Computed values

According to RPBE + a Boltzmann size-effect model, hcp Mg [P63/mmc] (averaged over orientations, single crystal with fully diffuse surfaces) has a thin-film resistivity at 295 K (5 nm thick) of 12.5 μΩ cm, a thin-film resistivity at 295 K (10 nm thick) of 8.61 μΩ cm, a thin-film resistivity at 295 K (20 nm thick) of 6.41 μΩ cm and a thin-film resistivity at 295 K (50 nm thick) of 4.97 μΩ cm.

According to r2SCAN + a Boltzmann size-effect model, alpha′-Ag₃In ((110)-oriented single crystal, current direction [001], completely diffuse boundary scattering at the surfaces) (remark: not checked against measurements; its bulk resistivity comes from a calculation that missed its lab check) has a thin-film resistivity at 295 K (5 nm thick) of 15.0 μΩ cm, a thin-film resistivity at 295 K (10 nm thick) of 10.4 μΩ cm and a thin-film resistivity at 295 K (20 nm thick) of 7.93 μΩ cm.

At the r2SCAN + a Boltzmann size-effect model level, tetragonal Cu2 Si2 Y1 [I4/mmm] (single-crystalline, specularity parameter p = 0, average over crystal orientations) (remark: not checked against measurements; its bulk resistivity comes from a calculation that missed its lab check) shows a thin-film resistivity at 295 K (5 nm thick) of 24.4 μΩ cm, a thin-film resistivity at 295 K (10 nm thick) of 17.5 μΩ cm, a thin-film resistivity at 295 K (20 nm thick) of 13.7 μΩ cm and a thin-film resistivity at 295 K (50 nm thick) of 11.3 μΩ cm.

At the r2SCAN + a Boltzmann size-effect model level, YNi2Si2 [I4/mmm] ((001) top surface, current in that plane and perpendicular to [100], single crystal with fully diffuse surfaces) (remark: not checked against measurements; its bulk resistivity comes from a calculation that missed its lab check) shows a thin-film resistivity at 295 K (5 nm thick) of 32.7 μΩ cm, a thin-film resistivity at 295 K (10 nm thick) of 27.3 μΩ cm and a thin-film resistivity at 295 K (20 nm thick) of 24.2 μΩ cm.

At the r2SCAN + a Boltzmann size-effect model level, CrB-type vanadium monoboride [Cmcm] ((010)-oriented single crystal, current direction [001], completely diffuse boundary scattering at the surfaces) (remark: not checked against measurements; its bulk resistivity comes from a calculation that missed its lab check) shows a thin-film resistivity at 295 K (5 nm thick) of 19.9 μΩ cm, a thin-film resistivity at 295 K (10 nm thick) of 14.7 μΩ cm and a thin-film resistivity at 295 K (20 nm thick) of 11.8 μΩ cm.

At the PBEsol + a Boltzmann size-effect model level, epsilon-NiIn [P6/mmm] (averaged over orientations, single crystal with fully diffuse surfaces) (remark: not checked against measurements; its bulk resistivity comes from a calculation that missed its lab check) shows a thin-film resistivity at 295 K (5 nm thick) of 41.5 μΩ cm, a thin-film resistivity at 295 K (10 nm thick) of 29.4 μΩ cm, a thin-film resistivity at 295 K (20 nm thick) of 22.6 μΩ cm and a thin-film resistivity at 295 K (50 nm thick) of 18.2 μΩ cm.

According to r2SCAN + a Boltzmann size-effect model, tetragonal ditantalum silicide [I4/mcm] ((001)-oriented single crystal, current direction [100], completely diffuse boundary scattering at the surfaces) (remark: not checked against measurements; its bulk resistivity comes from a calculation that missed its lab check) has a thin-film resistivity at 295 K (5 nm thick) of 64.5 μΩ cm, a thin-film resistivity at 295 K (10 nm thick) of 53.3 μΩ cm and a thin-film resistivity at 295 K (20 nm thick) of 47.8 μΩ cm.

According to r2SCAN + a Boltzmann size-effect model, C40 NbSi2 [P6222] ((10-10) top surface, current along [-12-10], single crystal with fully diffuse surfaces) (remark: not checked against measurements; its bulk resistivity comes from a calculation that missed its lab check) has a thin-film resistivity at 295 K (5 nm thick) of 55.0 μΩ cm, a thin-film resistivity at 295 K (10 nm thick) of 47.7 μΩ cm and a thin-film resistivity at 295 K (20 nm thick) of 43.6 μΩ cm.

At the r2SCAN + a Boltzmann size-effect model level, Cu₂Cd Laves phase [P6₃/mmc] ((101̄0) single crystal, in-plane transport perpendicular to [1̄21̄0], fully diffuse surface scattering (p = 0)) (remark: not checked against measurements; its bulk resistivity comes from a calculation that missed its lab check) shows a thin-film resistivity at 295 K (5 nm thick) of 17.5 μΩ cm, a thin-film resistivity at 295 K (10 nm thick) of 13.3 μΩ cm and a thin-film resistivity at 295 K (20 nm thick) of 10.8 μΩ cm.

According to r2SCAN + a Boltzmann size-effect model, alpha-Rh₂As ((111) single crystal, in-plane transport perpendicular to [101̄], fully diffuse surface scattering (p = 0)) (remark: not checked against measurements; its bulk resistivity comes from a calculation that missed its lab check) has a thin-film resistivity at 295 K (5 nm thick) of 13.2 μΩ cm, a thin-film resistivity at 295 K (10 nm thick) of 9.16 μΩ cm and a thin-film resistivity at 295 K (20 nm thick) of 6.85 μΩ cm.

At the r2SCAN + a Boltzmann size-effect model level, NiAs-type CuSn ((112̄0) single crystal, in-plane transport perpendicular to [0001], fully diffuse surface scattering (p = 0)) (remark: not checked against measurements; its bulk resistivity comes from a calculation that missed its lab check) shows a thin-film resistivity at 295 K (5 nm thick) of 12.9 μΩ cm, a thin-film resistivity at 295 K (10 nm thick) of 9.48 μΩ cm and a thin-film resistivity at 295 K (20 nm thick) of 7.50 μΩ cm.

At the r2SCAN + a Boltzmann size-effect model level, tetragonal dinickel boride [I4/mcm] ((111) single crystal, in-plane transport perpendicular to [101̄], fully diffuse surface scattering (p = 0)) (remark: not checked against measurements; its bulk resistivity comes from a calculation that missed its lab check) shows a thin-film resistivity at 295 K (5 nm thick) of 19.7 μΩ cm, a thin-film resistivity at 295 K (10 nm thick) of 14.3 μΩ cm and a thin-film resistivity at 295 K (20 nm thick) of 11.5 μΩ cm.

At the r2SCAN + a Boltzmann size-effect model level, FeB-type hafnium monosilicide ((010) single crystal, in-plane transport perpendicular to [001], fully diffuse surface scattering (p = 0)) (remark: not checked against measurements; its bulk resistivity comes from a calculation that missed its lab check) shows a thin-film resistivity at 295 K (5 nm thick) of 52.0 μΩ cm, a thin-film resistivity at 295 K (10 nm thick) of 36.2 μΩ cm and a thin-film resistivity at 295 K (20 nm thick) of 27.3 μΩ cm.

At the r2SCAN + a Boltzmann size-effect model level, CrB-type CaSi [Cmcm] ((010) top surface, current in that plane and perpendicular to [001], single crystal with fully diffuse surfaces) (remark: not checked against measurements; its bulk resistivity comes from a calculation that missed its lab check) shows a thin-film resistivity at 295 K (5 nm thick) of 55.9 μΩ cm, a thin-film resistivity at 295 K (10 nm thick) of 47.7 μΩ cm and a thin-film resistivity at 295 K (20 nm thick) of 43.5 μΩ cm.

According to r2SCAN + a Boltzmann size-effect model, NbPd2 [Immm] ((100) top surface, current in that plane and perpendicular to [010], single crystal with fully diffuse surfaces) (remark: not checked against measurements; its bulk resistivity comes from a calculation that missed its lab check) has a thin-film resistivity at 295 K (5 nm thick) of 30.6 μΩ cm, a thin-film resistivity at 295 K (10 nm thick) of 25.8 μΩ cm and a thin-film resistivity at 295 K (20 nm thick) of 23.2 μΩ cm.

At the r2SCAN + a Boltzmann size-effect model level, tetragonal As1 Cu2 [P4/nmm] ((101)-oriented single crystal, current direction [010], completely diffuse boundary scattering at the surfaces) (remark: not checked against measurements; its bulk resistivity comes from a calculation that missed its lab check) shows a thin-film resistivity at 295 K (5 nm thick) of 20.6 μΩ cm, a thin-film resistivity at 295 K (10 nm thick) of 16.4 μΩ cm and a thin-film resistivity at 295 K (20 nm thick) of 14.2 μΩ cm.